DFT results

Q: What does SevenNet-l3i5 (machine-learned potential) give for CPb2Y4 [I4/mmm, no. 139]?
A: The incompressibility is 64 GPa.

Q: What does PET-OMAD-S (machine-learned potential) give for AsIn3N2 [I-4m2, no. 119]?
A: The incompressibility is 95 GPa.

Q: What does r²SCAN give for InCuSb (indium copper antimonide) [F-43m, no. 216]?
A: The incompressibility is 73 GPa.

Q: What does MACE-MPA-0 (machine-learned potential) give for the Mn-Co-Au compound Mn2Co3Au3 [Pmmm, no. 47]?
A: The incompressibility is 148 GPa.

Q: What does MACE-MPA-0+D3(BJ) (machine-learned potential) give for HfZr2S6 (hafnium zirconium sulfide) [C2/m, no. 12]?
A: The incompressibility is 48 GPa.

Q: What does GGA-PBEsol give for infinite-layer CuO2Sr [P4/mmm, no. 123]?
A: The incompressibility is 123 GPa.

Q: What does GGA-PBEsol give for the Hf-Mn compound Hf4Mn [I4/m, no. 87]?
A: The incompressibility is 121 GPa.

Q: What does r²SCAN give for CdCu2PbS3Te [Cm, no. 8]?
A: The incompressibility is 59 GPa.

Q: What does r²SCAN give for the Ca-In compound CaIn [Pm-3m, no. 221] (lattice fixed to that of CaLi)?
A: The incompressibility is 21 GPa.

Task: estimate the MACE-MPA-0+D3(BJ) (machine-learned potential) result for Li9NTe3 [Pm-3m, no. 221].
Answer: incompressibility 41 GPa

Task: estimate the PET-OMat-S (machine-learned potential) result for Y2Cu2O5 (yttrium copper oxide) [P42/m, no. 84].
Answer: incompressibility 142 GPa

Task: estimate the PET-MAD-S 1.6+D3(BJ) (machine-learned potential) result for Cd3HgS3Te [P3m1, no. 156].
Answer: incompressibility 54 GPa

Q: What does MACE-MPA-0 (machine-learned potential) give for the W-Ir-Rh-Co compound W4Ir3RhCo2 [C2, no. 5]?
A: The incompressibility is 277 GPa.

Q: What does PET-OMat-S (machine-learned potential) give for Np2Te5 (neptunium telluride) [P42/nmc, no. 137]?
A: The incompressibility is 56 GPa.

Task: estimate the r²SCAN result for AlCu2Ga4InLa2 [Pmm2, no. 25] (lattice fixed to that of La2Au2AlInGa4).
Answer: incompressibility 59 GPa

Task: estimate the MACE-MPA-0 (machine-learned potential) result for SrAl2PtO6 [R-3].
Answer: incompressibility 113 GPa